Calculated properties

When the (31-1) surface plane of monoclinic C6H12CaMnO12 [C2/c, monoclinic] (terminated by H (out of CH4O) over H, HO (out of HO2), half a layer of H2O2, O (out of HO2), CH3O (out of CH4O) and O, from the bulk band edges) is calculated with r2SCAN+U+rVV10, the conduction band minimum below the vacuum level is 1.89 eV.
When the (11-1) surface plane of monoclinic LuYO3 [C2, monoclinic] (terminated by LuO3 over Lu2YO3, from the bulk band edges) is calculated with HSE06, the conduction band minimum below the vacuum level is 0.49 eV.
We ran r²SCAN on the (11-20) surface of BaGeSi3O9 [P-6c2] (ending in half a plane of Si2O6 over Si, from the bulk band edges) and found that its conduction band minimum below the vacuum level is 3.65 eV.
We ran r2SCAN+rVV10 on the (110) surface plane of orthorhombic BaSrCa2S4 [Imma, orthorhombic] (terminated by BaSrCa2S4 over BaSrCa2S4, from the bulk band edges) and found that its conduction band minimum below the vacuum level is 2.25 eV.